First-principles data

PBEsol+D3(BJ) gives InGaTeS2 [Cmc21] an energy of mixing ΔE_mix (reference states: InGaTe₃ and InGaS₃, both in space group Cmc21) of 1.345 meV/atom.